Task: estimate the DFT (PBEsol) result for the (010) surface of Y6C2N in C2/m (3.5 Å film).
Answer: density of electronic states g(E) within roughly 0.2 eV on either side of the Fermi level 1.002 states/eV per atom

Task: estimate the DFT (r2SCAN) result for substitutional Hf on the Ta site (Hf_Ta) in wolframite-type ScTaO4 (dopant: Hf, 25%).
Answer: cell length a 4.834 Å, lattice parameter b 5.702 Å, c-axis lattice parameter 5.155 Å, average of the 6 shortest interatomic distances from the doping site 2.087 Å and relative change in volume per atom 1.657 %